* dissociation of adsorbed CH3C(CH3)O into CH3CCH3* and O* on Si-terminated C54 TiSi2(111): rev-vdW-DF2 (remark: this method missed its lab check) forward barrier Ea,fwd, referenced to the adsorbed reactant 0.53 eV, apparent activation barrier, referenced to the gas-phase reactant -0.64 eV
* the reaction SiBrN(CH3)2* → N(CH3)2* + SiBr* on Si-terminated TaSi2(10-12): r2SCAN+rVV10//rev-vdW-DF2 (remark: the same calculation in rev-vdW-DF2 missed its lab check) forward barrier Ea,fwd, referenced to the adsorbed reactant 0.47 eV
* elementary step CHCHCHCHCC* + * → CCHCHCHCC* + H* on Cu(111): optB88-vdW//rev-vdW-DF2 (remark: the same calculation in rev-vdW-DF2 missed its lab check) forward barrier Ea,fwd, referenced to the adsorbed reactant 0.89 eV
* ring-opening reaction of cyclo[C(CH2CH3)(O)CHCHCHCH]* to adsorbed CH3CH2C(O)CHCHCHCH over Ir(111): rev-vdW-DF2 (remark: this method missed its lab check) forward barrier Ea,fwd, referenced to the adsorbed reactant 0.74 eV
* the reaction MoHO2Cl* → MoO2Cl* + H* on Mo(110): rev-vdW-DF2 (remark: this method missed its lab check; the barrier may be too low, as DFT didn't follow the whole path) forward barrier Ea,fwd, referenced to the adsorbed reactant 0.44 eV
* elementary step SiHCl2* + * → SiCl2* + H* on NbSi2(10-12) with Si termination: optB88-vdW//rev-vdW-DF2 (remark: the same calculation in rev-vdW-DF2 missed its lab check) forward barrier Ea,fwd, referenced to the adsorbed reactant 0.41 eV
* elementary step CH3C(CH3)NCCH3* + * → CH3C(CH2)NCCH3* + H* on CoSi2(111) with Si termination: rev-vdW-DF2 (remark: this method missed its lab check) forward barrier Ea,fwd, referenced to the adsorbed reactant 0.87 eV
* the reaction CO2* → CO* + O* on Rh(111) precovered with 6.0 CO per nm², 1.01 nm² cell: r2SCAN+rVV10//rev-vdW-DF2 (remark: the same calculation in rev-vdW-DF2 missed its lab check on clean surfaces' barriers; the slab's lower magnetic state isn't used) forward barrier Ea,fwd, referenced to the adsorbed reactant 0.87 eV, reverse activation energy relative to the separately adsorbed products 1.25 eV, apparent activation barrier, referenced to the gas-phase reactant 0.41 eV, ΔΔE_TS (covered − clean, each vs. gas phase) 0.26 eV